TiBi (P4/nmm), atomically thin sheet, 1L | DFT-r2SCAN (remark: doubtful) | work function φ: 4.34 eV
Ag4Si (P-421c), (110)-oriented surface, film thickness 7.7 Å | DFT-r2SCAN | work function φ: 4.30 eV
SrRhAs (P63/mmc), (11-20) surface, 4.2 Å film | DFT (LDA) | work function φ: 3.13 eV
Fe2CoPd3 (P4/mmm), (110)-oriented surface, film thickness 5.6 Å | HSE12s (remark: doubtful: the cells may be in different spin or electronic states, so their differences needn't come from the stated change) | work function φ: 4.27 eV
Co2Pt2Cu3 (C2/m), (001)-oriented surface, film thickness 11.9 Å | HISS | work function φ: 4.09 eV
Ta2Nb2Ru (I4/mmm), (110)-oriented surface, film thickness 9.0 Å | r²SCAN+rVV10 | work function φ: 4.62 eV
Sr5Si4, (010) film, about 7 Å thick, with La for the outermost Sr | DFT-HSE06 | work function φ: 3.31 eV
Ba4Rh2AuZn (P-6m2), (11-20)-oriented surface, film thickness 4.5 Å | DFT-r2SCAN | work function φ: 2.50 eV
InSn5 (Cmmm), (010)-oriented surface, film thickness 21.6 Å | BEEF-vdW | work function φ: 4.31 eV
RuRh3Co2 (P3m1), (11-20)-oriented surface, film thickness 6.6 Å | DFT-HSE06 (remark: doubtful) | work function φ: 4.40 eV
PdZrWSe6 (Cm), atomically thin sheet, 2-layer-thick film | r²SCAN+D3(BJ) (remark: doubtful) | work function φ: 5.62 eV
Sc4ZrNi5 (P4/mmm), (110)-oriented surface, film thickness 4.4 Å | DFT-r2SCAN | work function φ: 3.30 eV
TaOsSb (F-43m), (110)-oriented surface, film thickness 6.5 Å | HSEsol | work function φ: 4.37 eV
tetratantalum hafnium pentacarbide (I4/m), (001)-oriented surface, film thickness 8.9 Å | DFT-HSE06 | work function φ: 3.40 eV
InSnBi (P3m1), (11-20)-oriented surface, film thickness 6.8 Å | DFT-PBEsol | work function φ: 3.90 eV
SrPd5Bi2, (001) thin film, approximately 12 Å thick, indexed in the unit cell of the ordered structure | vdW-DF-cx | work function φ: 4.35 eV
Y2IrGe (P21/m), (010) surface, 8.2 Å film | optPBE-vdW | work function φ: 3.75 eV
HfRhAl (Pnma), (001) surface, 11.2 Å film | DFT-PBEsol | work function φ: 3.96 eV
RhCo2Pt (I-4m2), (100)-oriented surface, film thickness 7.4 Å | DFT-HSE06 | work function φ: 4.52 eV
La5FeAg2 (Pbam), (010)-oriented surface, film thickness 12.2 Å | DFT-PBEsol | work function φ: 3.09 eV
LaCoGe2 (Cmcm), (001)-oriented surface, film thickness 6.3 Å | DFT-HSE06 | work function φ: 3.90 eV
Y2CuGa (P4/mmm), (110)-oriented surface, film thickness 12.1 Å | DFT (LDA) | work function φ: 3.64 eV
Nb4W3 (Cm), (010) surface, 6.4 Å film | EV93 | work function φ: 3.44 eV
Co3PdNi2 (P3m1), (11-20)-oriented surface, film thickness 5.1 Å | DFT-PBEsol | work function φ: 4.55 eV